Computed values

formula; system; theory; relaxation of the top interlayer spacing (negative if it contracts) [%]
RuAl(110), CsCl structure type, smooth bare surface; slab cell with in-plane area A = 101 Å^2; DFT (r2SCAN); -1.0
bare, flat fcc Rh(100) surface; primitive in-plane cell; DFT (r2SCAN); -4.2
bare, step-free R-3m CaSi2(0001) surface with Si as the terminating layer; terminated with the top layer 0.95 Å above the next ((Si)) layer, (1×1) surface cell; DFT (r2SCAN); -24.5
Si-term. C49-ZrSi2(110), clean flat surface; terminated with the top layer 0.37 Å above the next ((Si)) layer, (1×1) surface cell; DFT (r2SCAN); -12.7